{"compound": "Ni4GeSi3", "space_group": "R3", "system": "Fe on the Ni site (next to 1 Ge, 6 Ni and 6 Si), 6.25% Fe-doped", "method": "MS2", "density of states within about 0.4 eV of the Fermi level [states/eV per atom]": 0.365}
{"compound": "CoAgCu2Al6", "space_group": "P3m1", "method": "revPBE", "density of states within about 0.4 eV of the Fermi level [states/eV per atom]": 0.221}
{"compound": "Sr4MoWCr2O12", "space_group": "I4/mmm", "method": "DFT (PBE)", "remark": "not the ground state", "density of states within about 0.4 eV of the Fermi level [states/eV per atom]": 0.270, "spin polarisation near the Fermi level [%]": 14.90, "largest spin moment on one atom [μB]": 2.223}
{"compound": "MoVS4", "space_group": "P-6m2", "system": "neutral S vacancy (next to 3 Mo), supercell size: 24 atoms", "method": "DFT-LDA", "density of states within about 0.4 eV of the Fermi level [states/eV per atom]": 0.481, "net spin moment of the cell [μB]": 0.004, "largest spin moment on one atom [μB]": 0.001}
{"compound": "Pt4Se5Te3", "space_group": "P3m1", "system": "Bi on the Se site (site 3 of 5), 20% Bi-doped", "method": "PBE+D3(BJ)", "density of states within about 0.4 eV of the Fermi level [states/eV per atom]": 0.349}
{"compound": "ZrNb2", "space_group": "Fd-3m", "system": "neutral Nb vacancy, supercell size: 24 atoms", "method": "DFT (PBEsol)", "density of states within about 0.4 eV of the Fermi level [states/eV per atom]": 1.278}
{"compound": "Ru2Ni3Si10", "space_group": "Immm", "method": "DFT (r2SCAN)", "density of states within about 0.4 eV of the Fermi level [states/eV per atom]": 0.265}
{"compound": "Pt2Al3", "space_group": "P-3m1", "method": "DFT (PBE)", "density of states within about 0.4 eV of the Fermi level [states/eV per atom]": 0.187}
{"compound": "rock salt ZrN", "system": "O on the N site, 1-in-16 replacement", "method": "DFT (PBE)", "density of states within about 0.4 eV of the Fermi level [states/eV per atom]": 0.323}
{"compound": "SiSn", "space_group": "Cm", "system": "neutral Si vacancy (site 2 of 5), supercell size: 30 atoms", "method": "r²SCAN+rVV10", "density of states within about 0.4 eV of the Fermi level [states/eV per atom]": 0.199}
{"compound": "PdNiGe2", "space_group": "Pmn21", "system": "neutral Ni self-interstitial, supercell size: 32 atoms", "method": "DFT (PBE)", "density of states within about 0.4 eV of the Fermi level [states/eV per atom]": 0.311}
{"compound": "Pt4S2Se5Te", "space_group": "Cm", "method": "r²SCAN+rVV10", "density of states within about 0.4 eV of the Fermi level [states/eV per atom]": 0.152}
{"compound": "CrFeTe2", "space_group": "P3m1", "system": "In on the Fe site (site 3 of 3), 11.1% In-doped", "method": "DFT (PBE)", "density of states within about 0.4 eV of the Fermi level [states/eV per atom]": 0.762, "spin polarisation near the Fermi level [%]": 9.70, "net spin moment of the cell [μB]": 43.06, "largest spin moment on one atom [μB]": 3.575}
{"compound": "Ta2W2MoN5", "space_group": "P3m1", "system": "neutral Ta vacancy (site 1 of 2), supercell size: 40 atoms", "method": "BLYP", "density of states within about 0.4 eV of the Fermi level [states/eV per atom]": 0.417}
{"compound": "B2 LiHg", "method": "DFT-LDA", "density of states within about 0.4 eV of the Fermi level [states/eV per atom]": 0.313}
{"compound": "Cr", "space_group": "Im-3m", "system": "substitutional Ti, 12.5% Ti-doped", "method": "DFT (PBEsol)", "density of states within about 0.4 eV of the Fermi level [states/eV per atom]": 0.668}
{"compound": "Au5Sb", "space_group": "R32", "system": "Si on the Sb site, 1-in-4 replacement", "method": "SCAN", "remark": "doubtful", "density of states within about 0.4 eV of the Fermi level [states/eV per atom]": 0.276}
{"compound": "PtCo2Ni", "space_group": "P3m1", "system": "Fe on the Pt site, 25% Fe-doped", "method": "DFT (PBEsol)", "density of states within about 0.4 eV of the Fermi level [states/eV per atom]": 0.975, "spin polarisation near the Fermi level [%]": -57.00, "net spin moment of the cell [μB]": 19.74, "largest spin moment on one atom [μB]": 2.683}
{"compound": "VNbS4", "space_group": "P-6m2", "system": "W on the Nb site, 1-in-4 replacement", "method": "DFT (PBE)", "density of states within about 0.4 eV of the Fermi level [states/eV per atom]": 0.483, "spin polarisation near the Fermi level [%]": -16.68, "net spin moment of the cell [μB]": 3.781, "largest spin moment on one atom [μB]": 1.176}
{"compound": "rock salt ScP", "method": "DFT-LDA", "density of states within about 0.4 eV of the Fermi level [states/eV per atom]": 0.148}
{"compound": "orthorhombic CrB", "method": "DFT-LDA", "density of states within about 0.4 eV of the Fermi level [states/eV per atom]": 0.707}
{"compound": "HfTiSi4", "space_group": "P-1", "system": "Nb substituting for Hf, 1 in 6", "method": "DFT (PBE)", "density of states within about 0.4 eV of the Fermi level [states/eV per atom]": 0.307}
{"compound": "CoAl7", "space_group": "P-6m2", "system": "Cu substituting for Co, 1 in 4", "method": "DFT (r2SCAN)", "density of states within about 0.4 eV of the Fermi level [states/eV per atom]": 0.387, "spin polarisation near the Fermi level [%]": -5.80, "net spin moment of the cell [μB]": 2.199, "largest spin moment on one atom [μB]": 0.912}
{"compound": "CuAg3O2", "space_group": "Ibam", "method": "DFT (PBE)", "remark": "doubtful", "density of states within about 0.4 eV of the Fermi level [states/eV per atom]": 0.226}
{"compound": "KSb2", "space_group": "Fd-3m", "system": "neutral interstitial O atom, supercell size: 24 atoms", "method": "DFT (PBEsol)", "remark": "doubtful: the k-mesh, or the interpolation on it, may be too coarse", "density of states within about 0.4 eV of the Fermi level [states/eV per atom]": 0.283}
{"compound": "IrMoO5", "space_group": "Amm2", "system": "neutral O vacancy (next to 1 Ir and 2 Mo), supercell size: 28 atoms", "method": "DFT (PBEsol)", "density of states within about 0.4 eV of the Fermi level [states/eV per atom]": 0.307}
{"compound": "TaNb2VC3", "space_group": "R3m", "system": "neutral Ta vacancy, supercell size: 28 atoms", "method": "DFT (PBE)", "density of states within about 0.4 eV of the Fermi level [states/eV per atom]": 0.522}
{"compound": "HfZrCN", "space_group": "P3m1", "method": "DFT (PBE)", "density of states within about 0.4 eV of the Fermi level [states/eV per atom]": 0.316}
{"compound": "Hf4N3", "space_group": "R3m", "system": "neutral N vacancy (site 1 of 3), supercell size: 28 atoms", "method": "DFT (PBE)", "density of states within about 0.4 eV of the Fermi level [states/eV per atom]": 0.445}
{"compound": "In6N5P", "space_group": "P3m1", "system": "Zn on the In site (site 2 of 6), 1-in-24 replacement", "method": "DFT (PBEsol)", "density of states within about 0.4 eV of the Fermi level [states/eV per atom]": 0.065}
{"compound": "AgAl3", "space_group": "Cmmm", "system": "neutral antisite Al on the Ag sublattice, supercell size: 32 atoms", "method": "DFT (PBEsol)", "density of states within about 0.4 eV of the Fermi level [states/eV per atom]": 0.361}
{"compound": "Hf2Ta2VC5", "space_group": "R3m", "system": "N substituting for C (site 4 of 5), 20% N", "method": "DFT (r2SCAN)", "density of states within about 0.4 eV of the Fermi level [states/eV per atom]": 0.289}